diamond cubic Si, Fᵢ–Cᵢ center, charge -1, Cs symmetry, local vibrational mode: the 3rd highest of 3 found about its light atoms, mainly a stretch of Si-F; RPBE at r²SCAN's lattice (remark: further local modes may be missing); harmonic wavenumber for a supercell of 64 lattice sites with single-k-point sampling 646 cm^-1